Computed values

| Crystal | Symmetry | Method | K0 [GPa] |
|---|---|---|---|
| hexagonal AsBaPd | No. 187 | DFT (PBEsol) | 68 |
| tetragonal CoY3Zn2 | No. 123 | r2SCAN meta-GGA | 68 |
| monoclinic Cu2S2SiTe | No. 9 | PET-OMat-S (machine-learned potential) | 67 |
| trigonal BaCu2LaZn2 | No. 164 | DFT (PBEsol) | 49 |
| trigonal Li2Mg2P4Sr3 | No. 164 | PET-OMAD-S (machine-learned potential) | 48 |
| Sc3GaO | Pm-3m | MACE-MPA-0 (machine-learned potential) | 105 |
| cubic BaIn2O6Sr | No. 225 | SOGGA | 114 |
| monoclinic C3PtSi3Sn | No. 6 | PET-OMAD-S (machine-learned potential) | 157 |
| orthorhombic AgCu2Rh | No. 25 | DFT (PBEsol) | 175 |
| Ag2Ge2Si2As5P | P1 | DFT (PBEsol) | 70 |
| trigonal CdHg3S8Zn4 | No. 156 | PET-OMat-S+D3(BJ) (machine-learned potential) | 64 |
| Ti2Co3Al | R-3m | PET-OMat-S (machine-learned potential) | 171 |
| Al3N2P | P3m1 | HSE06 hybrid DFT | 142 |
| hexagonal In2Ir | No. 189 | DFT (PBEsol) | 124 |
| trigonal S3SeSnW | No. 156 | rVV10 | 43 |
| tetragonal La4Pd3Pt3Sr2 | No. 139 | DFT (PBEsol) | 70 |
| Al2TeSe | P-6m2 | optPBE-vdW | 23 |
| tetragonal Al2GaHf | No. 139 | PET-OMat-S (machine-learned potential) | 105 |
| Zn5NiV4O16 | C2/m | DFT (PBEsol) | 131 |
| Sc3AuIn2 | P4/mmm | PET-OMat-S (machine-learned potential) | 73 |
| tetragonal Ag2AuIn | No. 123 | DFT (PBEsol) | 104 |
| hexagonal CNbSiZr | No. 186 | DFT (PBEsol) | 189 |
| tetragonal AsB2P | No. 115 | DFT (PBEsol) | 155 |
| tetragonal InIr2Sn | No. 123 | DFT (PBEsol) | 199 |